Simulation summary

LAK predicts that Co2 Si2 Ti1 (space group No. 139) has a DOS within ~0.2 eV of EF of 0.464 states/eV per atom.
HSE06@PBE gives S3 Se1 W2 (space group No. 8) ((100) plane strained biaxially by +2.4%, remaining dimensions unchanged) a computed Eg^dir of 1.910 eV.
PET-MAD-S 1.6 (machine-learned potential) gives Cd2Hg4S3Se3 (space group Cm) an incompressibility of 51 GPa.
HSE predicts that C1 Ca1 Co1 (space group No. 129) has a DOS within ~0.2 eV of EF of 0.236 states/eV per atom.
GGA-PBEsol gives Al1 P1 Se2 Te2 (space group No. 1) an electron effective mass of 0.56 m₀.
GGA-PBEsol gives Ca2 Mn1 O3 (space group No. 71) (+1.2% [010] uniaxial strain) a highest spin moment of any atom of 4.091 μ_B, an energy difference ΔE with respect to the unstrained lattice of 0.982 meV atom⁻¹ and a σ (uniaxial, tension positive) of 2.112 GPa.
r²SCAN predicts that LaCoPb6 (space group P4/mmm) has a volume per atom of 30 Å³/atom.
GGA-PBEsol predicts that Ni2AgCu5 (space group C2/m) (+1% uniaxial strain along [001]) has a DOS within ~0.2 eV of EF of 0.557 states/eV per atom, a highest spin moment of any atom of 0.053 μ_B, an energy difference ΔE with respect to the unstrained lattice of 0.595 meV atom⁻¹ and a σ (uniaxial, tension positive) of 1.677 GPa.
optB86b-vdW predicts that Ge2 Nb2 Si1 Ti3 Zr1 (space group No. 38) has a spectral reflectance at 589 nm of 54.68 %, a 589 nm refractive index of 2.643, a k (589 nm) of 3.171, a 193 nm refractive index of 1.718 and a k (193 nm) of 2.055.
GGA-PBEsol gives Co1 Mo3 Rh4 (space group No. 35) a DOS within ~0.2 eV of EF of 1.097 states/eV per atom.
WC predicts that Al2 Co3 Fe1 (space group No. 123) (-0.5% [001] uniaxial strain) has a volume per atom of 11 Å³/atom.
GGA-PBEsol predicts that Co5 Cu1 Ti6 (space group No. 65) has a longitudinal sound velocity vl (polycrystalline) of 5.860 km/s, an aggregate shear-wave velocity VS of 2.623 km/s and a Debye temperature derived from elastic moduli of 375.6 K.
MS1 predicts that Mg3Pt3Ga2 (space group Immm) (remark: doubtful: it includes the strain energy of another functional's geometry) has a formation enthalpy of -0.7 eV/atom.
LDA predicts that Sc6Ru4CuAu (space group I4/mmm) (+1.5% shear strain between [100] and [001]) has a DOS within ~0.4 eV of EF of 0.512 states/eV per atom.
r²SCAN predicts that Ge1 Mn1 Ta1 (space group No. 189) has a DOS within ~0.2 eV of EF of 0.822 states/eV per atom, a spin polarisation near the Fermi level of -36.35 % and a highest spin moment of any atom of 2.899 μ_B.
HSE predicts that Cs2AuAs (space group Cmcm) (on the lattice of Cs2AuSb) has an electron effective mass of 0.28 m₀.